Calculated properties

AlOs (Pm-3m), Pt diffusion by exchange with a vacancy, on Os's site, paired with a vacancy of Os by RPBE on r2SCAN geometries (remark: not checked against measurements; an upper bound; activation energies built on it missed their lab check) => migration barrier in all three dimensions 2.92 eV, E<sub>saddle</sub>,max (solute hops) − E<sub>min</sub> (solute–vacancy pair) 2.46 eV
excess Rh atom in non-crystalline TeO<sub>2</sub>, charge +2, Fermi level at mid-gap, mean over cells' lowest sites by HSE06 on r2SCAN geometries (remark: not checked against measurements; a learned potential made the glass) => solution energy with a gas-phase Rh atom as reference -3.39 eV